ordered WSe0.5Te1.5 [P3m1], -2.4% biaxial strain in the (0001) plane, other dimensions held by PBE+D3(BJ) => calculated band gap 0.6 eV